First-principles data

Task: estimate the r2SCAN meta-GGA result for ThSiS (space group I4/mmm, tetragonal).
Answer: D_calc 7.37 g/cm^3, ΔE vs. competing phases -30 meV per atom, E_coh 6.02 eV atom⁻¹ and DOS at EF 0.16 per eV per atom
Experimentally, ThSiS (tetragonal, P4/nmm) has a density of 7.37 g/cm³ (powder, experimental density).